DFT results

Within r²SCAN, an asymmetric Σ3 (110)/(114) grain boundary with a [1-10] tilt axis in bcc Ta (remark: may depend on the cell's size) is found to have a shortest Ta-Ta contact of 2.70 angstrom.